At the r2SCAN+rVV10 level, AlK3Cs6Sb4 (P63/mmc, #194) shows a bulk modulus of 16 GPa.

At the DFT (r2SCAN) level, InZn2Ir2RhY3 (Amm2, #38) shows a bulk modulus of 116 GPa.

At the r2SCAN+U level, MnTiSb2O8 (Cmmm) shows a bulk modulus of 192 GPa.

At the DFT (r2SCAN) level, ZrTi2Ni3PdAs4 (Pm) shows a bulk modulus of 145 GPa.

At the DFT (r2SCAN) level, NbLi2O3 (C2/m, #12) shows a bulk modulus of 116 GPa.

According to DFT (r2SCAN), Mg2Ni3Sn (R-3m) has a bulk modulus of 117 GPa.

At the DFT (r2SCAN) level, Al5FeHf (P4/mmm, #123) shows a bulk modulus of 111 GPa.

According to DFT (r2SCAN), AuNi6Mo (P4/mmm, #123) has a bulk modulus of 222 GPa.

According to DFT (r2SCAN), CuHf6As2 (P-62m, #189) has a bulk modulus of 141 GPa.

At the r2SCAN+U level, HgV2P4O14 (P-1, #2) shows a bulk modulus of 69 GPa.

At the DFT (r2SCAN) level, AgGdSi (P-62m, #189) shows a bulk modulus of 91 GPa.

According to DFT (r2SCAN), Rh7Ga (Fm-3m) has a bulk modulus of 263 GPa.